First-principles data

## pristine AlN(10-10), reaction AsH3(g) → AsH2* + H* (dissociative adsorption; AsH2 goes to the Al atom and H to the N atom) at two top atoms that face each other across a trough (bare Al and bare N), in-plane supercell area of 1.23 nm²
transition-state theory on HSE06-D3(BJ)//r²SCAN+rVV10 results
remark: r2SCAN+rVV10 missed its lab check on barriers
log10 of the first-order rate constant in s⁻¹ for barrier crossing from the adsorbed state at 1100 °C: 12.2
log10 of the first-order rate constant in s⁻¹ for barrier crossing from the adsorbed state at 1350 °C: 12.4
log10 of the first-order rate constant in s⁻¹ for barrier crossing from the adsorbed state at 1600 °C: 12.5

## H3PO4-promoted Si–O bond cleavage by water in the zirconium silicate cluster Si(OH)3-OZr(OH)3 in aqueous solution, extra explicit waters: 3, etchant: 1 M, mechanism: associative
B3LYP-D4/C-PCM results
remark: this method missed its lab check; the metal has fewer neighbors than in many solids, so may react far more easily than its film; the metal may hold too few waters; forms with a further bridge, which can be much lower, were left out
Gibbs free energy at 25 °C of the upper point relative to the lower point (points taken from the ωB97M-V barrier): 89.4 kJ mol⁻¹

## the reaction RhCl(PF3)2* + B* → Rh(PF3)2* + BCl* on Rh(100)
rev-vdW-DF2 results
remark: this method missed its lab check; a bond is so stretched that an adsorbate may be little more than its pieces; the barrier may be far too high, as the path may not begin at the reactant's lowest pose
activation barrier with respect to the separately adsorbed reactants: 0.92 eV

## adsorbate-free Cu (100) facet, C atom (in C6H16NSi; bonded to 3 H and C; one of 4 alike) of reacted SiH3(NiPr2) (split into C6H16NSi (on Cu) and H (on Cu)), adsorbate coverage of 0.99 per nm²
r²SCAN on r²SCAN+rVV10 geometries results
remark: other products may be lower; the hole is probably overscreened in this small cell; a charge-transfer final state, so the main line may lie higher
final-state Bader charge of C, including the core-hole charge: -1.11 e
Bader electrons gained by the adsorbate upon core-hole creation (overestimates the charge transfer): 0.43